Calculated properties

HSE06 on r²SCAN geometries gives an O atom (bonded to 2 In and 2 Ga; 2.66 Å from the defect) at interstitial H (charge -1; as a hydroxyl; nearest metals In at 2.6 Å, Ga at 2.6 Å, Ga at 2.8 Å, In at 2.8 Å and In at 3.1 Å) in a-In–Ga–Zn–O with cation ratio In:Ga:Zn = 10:1:1 (remark: such values missed their lab check; a learned potential made the glass; it may ionize in a larger cell; metals trap two of the electrons, and in HSE06 such forms are almost never as stable as charge +1; includes a lasting rearrangement of the glass) a quadrupole coupling C_Q of ¹⁷O of -1.62 MHz.

LAK on r²SCAN geometries predicts that an O atom (bonded to 3 In and 1 Ga at 1.96 to 2.21 Å) in a-InGaO (In:Ga = 1:1) (defect-free, melt-quenched sample 3) (remark: such values missed their lab check; a learned potential made the glass) has a quadrupole coupling C_Q of ¹⁷O of 2.92 MHz.

LAK on r²SCAN geometries gives an O atom (neighbours Zn at 2.03 Å (which has 4 O), In at 2.09 Å (5 O), In at 2.12 Å (5 O), In at 2.34 Å (6 O); 2.43 Å from the defect) at an O vacancy (charge +2; the missing O was bonded to 2 In and 2 Zn; nearest metals In at 2.4 Å, Zn at 2.7 Å, In at 2.8 Å, Zn at 3.2 Å and In at 3.6 Å) in a-In–Ga–Zn–O with cation ratio In:Ga:Zn = 2:1:2 (remark: such values missed their lab check; a learned potential made the glass; includes a lasting rearrangement of the glass) a quadrupole coupling C_Q of ¹⁷O of 2.31 MHz and a field-gradient asymmetry η of 0.76.

r²SCAN with semicore states predicts that an O atom (bonded to 2 Ga and 1 Zn at 1.88 to 2.04 Å) in a-In–Ga–Zn–O with cation ratio In:Ga:Zn = 1:3:2 (defect-free, melt-quenched sample 5) (remark: such values missed their lab check; a learned potential made the glass) has a quadrupole coupling C_Q of ¹⁷O of 3.15 MHz.

r²SCAN predicts that an O atom (bonded to 3 Ga at 1.81 to 2.07 Å) in a-InGaO (In:Ga = 1:5) (defect-free, melt-quenched sample 1) (remark: such values missed their lab check; a learned potential made the glass) has a quadrupole coupling C_Q of ¹⁷O of 6.26 MHz and a field-gradient asymmetry η of 0.10.

r²SCAN predicts that an O atom (bonded to 2 In and 1 Zn; 1.56 Å from the defect) at an O vacancy holding two H (charge +2; as one H on metal and a hydroxyl; the missing O was bonded to 1 In, 1 Ga and 1 Zn; nearest metals Zn at 1.7 Å, Ga at 2.0 Å, In at 2.8 Å, Zn at 3.3 Å and Zn at 3.3 Å) in a-In–Ga–Zn–O with cation ratio In:Ga:Zn = 5:1:6 (remark: such values missed their lab check; a learned potential made the glass) has a quadrupole coupling C_Q of ¹⁷O of 2.43 MHz and a field-gradient asymmetry η of 0.55.

r²SCAN predicts that an O atom (bonded to 3 Ga; 3.48 Å from the defect) at an O vacancy holding one H (charge +1; as H on metal; the missing O was bonded to 2 Ga and 1 Zn; nearest metals Ga at 1.8 Å, Zn at 2.2 Å, Ga at 2.8 Å, Ga at 3.1 Å and Ga at 3.3 Å) in a-GaZnO (Ga:Zn = 2:1) (remark: such values missed their lab check; a learned potential made the glass) has a quadrupole coupling C_Q of ¹⁷O of 5.29 MHz and a field-gradient asymmetry η of 0.14.

r²SCAN gives an O atom (bonded to 2 In, 1 Ga and 1 Zn; 3.26 Å from the defect) at an O vacancy holding one H (charge +1; as H on metal; the missing O was bonded to 3 In and 1 Ga; nearest metals In at 1.9 Å, In at 2.1 Å, Ga at 2.4 Å, In at 2.4 Å and Ga at 3.3 Å) in InGaZnO4 (amorphous) (remark: such values missed their lab check; a learned potential made the glass; includes a lasting rearrangement of the glass) a quadrupole coupling C_Q of ¹⁷O of 1.54 MHz and a field-gradient asymmetry η of 0.75.

r²SCAN gives an O atom (bonded to 2 Ga and 1 Zn at 1.83 to 2.06 Å) in a-In–Ga–Zn–O with cation ratio In:Ga:Zn = 2:3:1 (defect-free, melt-quenched sample 1) (remark: such values missed their lab check; a learned potential made the glass) a quadrupole coupling C_Q of ¹⁷O of 5.54 MHz and a field-gradient asymmetry η of 0.53.

LAK on r²SCAN geometries predicts that an O atom (bonded to 3 In and 1 Zn; 3.58 Å from the defect) at interstitial H (charge -1; as H on metal; nearest metals Zn at 1.7 Å, Zn at 1.9 Å, In at 2.5 Å, Zn at 2.6 Å and Zn at 2.7 Å) in a-InZnO (In:Zn = 1:5) (remark: such values missed their lab check; a learned potential made the glass; usually not the lowest form at this charge) has a quadrupole coupling C_Q of ¹⁷O of 2.79 MHz.

HSE06 on r²SCAN geometries predicts that an O atom (bonded to 2 In and 1 Zn; 3.96 Å from the defect) at interstitial H (charge +1; as a hydroxyl; nearest metals Zn at 2.4 Å, Ga at 2.5 Å, In at 2.7 Å, Zn at 2.8 Å and Ga at 3.1 Å) in amorphous In-Ga-Zn oxide (In:Ga:Zn = 2:1:1) (remark: such values missed their lab check; a learned potential made the glass; the sign means little, as η is near 1) has a quadrupole coupling C_Q of ¹⁷O of -2.90 MHz.

LAK on r²SCAN geometries gives an O atom (bonded to 2 In and 2 Ga; to 1 In and 2 Ga without the defect; 2.93 Å from the defect) at an O vacancy (charge +2; the missing O was bonded to 1 In and 2 Ga; nearest metals Ga at 1.8 Å, Ga at 2.2 Å, In at 2.7 Å, Ga at 3.5 Å and Ga at 3.5 Å) in amorphous In-Ga oxide (In:Ga = 1:2) (remark: such values missed their lab check; a learned potential made the glass; includes a lasting rearrangement of the glass) a quadrupole coupling C_Q of ¹⁷O of 3.19 MHz.